With r2SCAN+rVV10, we obtain for PaSe5 (#63) a computed band gap of 0.00 eV. With r2SCAN, we obtain for Ca3Pt4As4 (Pmmm) an absorption of a small sphere in water (400 to 700 nm) of 18 μm²/μm³ and an absorption of a small sphere in water (700 to 1350 nm) of 7.2 μm²/μm³. With r2SCAN, we obtain for Sc7C2Sb3 (Cmmm) a magnetic moment of 0.00 μB/atom. Calculations on V2Ti4Si3C3 (#15) with r2SCAN yield an interband ε2 (0.5 eV) of 60, an interband ε2 (0.75 eV) of 35, an interband ε2 (1 eV) of 25, an interband ε2 (1.25 eV) of 20, an interband ε2 (1.5 eV) of 20 and an interband ε2 (2 eV) of 16. With r2SCAN, we obtain for Sr2VP3O12 (#15) a field gradient Vzz (Sr) of 6.74 ×10²¹ V/m², a field gradient's asymmetry (Sr) of 0.69, a quadrupole coupling size (Sr) of 49.7 MHz, a highest NQR line (Sr) of 7.95 MHz, a field gradient Vzz (V) of 4.08 ×10²¹ V/m² and a field gradient's asymmetry (V) of 0.79. Calculations on LiTlRu2O8 (R-3) with r2SCAN yield a magnetic moment of 0.17 μB/atom. Calculations on pyrochroite MnO2H2 (#164) with r2SCAN+U+rVV10 yield a distance to the next valence band of its spin of 0.00 eV. With r2SCAN+rVV10, we obtain for La6As5F (C2/m) a volume of 27.9 Å³/atom. With r2SCAN, we obtain for Ir3Ni2Sr (#191) a formation energy of -0.16 eV/atom. With r2SCAN, we obtain for Ni10ZrCa (#47) a formation energy of -0.18 eV/atom. With r2SCAN+rVV10, we obtain for TaTe2 (R3m) a field gradient Vzz (Ta) of -20.2 ×10²¹ V/m², a field gradient's asymmetry (Ta) of 0.05, a quadrupole coupling size (Ta) of 1549 MHz and a highest NQR line (Ta) of 332 MHz. With r2SCAN, we obtain for Sr2PN3 (Cmce) an electron effective mass of 0.56 m_e.